DFT results

[r2SCAN meta-GGA] BaMnPF (P4/nmm), (100) face, 3.9 Å thick layer: γ_surf = 0.74 J/m²
[HSE06 hybrid DFT] WCrFeAl (F-43m), (110) face, 6.2 Å thick layer (remark: doubtful: it includes the strain energy of another functional's geometry): γ_surf = 1.50 J/m²
[HSE06 hybrid DFT] Mg2NbPd3 (P4/mmm), (101) face, 8.5 Å thick layer (remark: doubtful: it includes the strain energy of another functional's geometry): γ_surf = 1.65 J/m²
[r2SCAN meta-GGA] NbWPd2Si2 (P2_1/m), (010) face, 3.7 Å thick layer: γ_surf = 2.10 J/m²
[vdW-DF2] CdHg2SSe2 (Cmc2_1), (100) face, 6.4 Å thick layer (remark: doubtful: it includes the strain energy of another functional's geometry): γ_surf = 0.20 J/m²
[MACE-MPA-0 (machine-learned potential)] TaNi7As2 (I4/mmm), (100) face, 7.3 Å thick layer: γ_surf = 1.66 J/m²
[DFT (PBEsol)] FeCo3Pd3 (Imm2), (010) face, 3.5 Å thick layer: γ_surf = 2.30 J/m²
[EAM (force field)] Pd4Ag (R-3m), (10-11) face, 9.5 Å thick layer: γ_surf = 1.60 J/m²
[optB86b-vdW] ZrCd3 (Pm-3m), (111) face, 15.0 Å thick layer (remark: doubtful: it includes the strain energy of another functional's geometry): γ_surf = 1.27 J/m²
[r2SCAN+D3(BJ)] Zr2RuGe2 (P4/mbm), (100) face, 9.7 Å thick layer: γ_surf = 2.34 J/m²
[HISS] Ba2BiNbO6 (C2/m), (010) face, 6.0 Å thick layer (remark: doubtful: it includes the strain energy of another functional's geometry): γ_surf = 0.39 J/m²
[rigid-ion Morse (force field)] clinopyroxene CaZnGe2O6 (C2/c), (001) surface, 10.5 Å film: γ_surf = 1.29 J/m²
[r2SCAN meta-GGA] L10 NbIr, (101) face, 6.9 Å thick layer (remark: doubtful: the cells may differ in a second way, such as a distortion that only some of them made, so their differences needn't come from the stated change): γ_surf = 2.54 J/m²
[HSE03] NbW4 (C2/m), (100) face, 6.5 Å thick layer (remark: doubtful: it includes the strain energy of another functional's geometry): γ_surf = 4.00 J/m²
[SevenNet-0 (machine-learned potential)] Nb2CN (P6_3/mmc), (11-20) face, 4.7 Å thick layer: γ_surf = 2.00 J/m²
[vdW-DF] V (Fd-3m), (001) face, 4.6 Å thick layer (remark: doubtful: it includes the strain energy of another functional's geometry): γ_surf = 2.71 J/m² [measured: V (bcc, Im-3m): mean surface energy = 2.5 J/m²]